Computed values

r2SCAN gives dilute-limit Hf incorporation in MnP-type NiSi [Pnma] (remark: it replaces Si) a solution energy at the solubility limit of 2.37 eV and a ΔV of 8.4 Å³ per solute atom.

r2SCAN predicts that dilute-limit Cu incorporation in CaPdIn [Pnma] (remark: it replaces Pd) has a solution energy at the solubility limit of 0.10 eV and a ΔV of -1.6 Å³ per solute atom.

r2SCAN gives a dilute Si solute in Yb3Pd [Pnma] (remark: it replaces Pd) a solution energy at the solubility limit of 0.47 eV and a ΔV of 1.4 Å³ per solute atom.

r2SCAN gives the dilute point defect O_{C} in Zr3AlC2 MAX phase a solution energy at the solubility limit of 0.23 eV and a ΔV of -4.4 Å³ per solute atom.